First-principles data

transition-state theory on rev-vdW-DF2//r²SCAN+rVV10 run on clean Si(001)-(2×1), reaction AsH3(g) → AsH2* + H* (dissociative adsorption) at the two atoms of one dimer (bare Si and bare Si), 2.36 nm² slab cell (remark: r2SCAN+rVV10 missed its lab check on barriers) finished: lg(k/s⁻¹), adsorbed state → TS, at 800 °C = 10.4, lg(k/s⁻¹), adsorbed state → TS, at 1000 °C = 10.8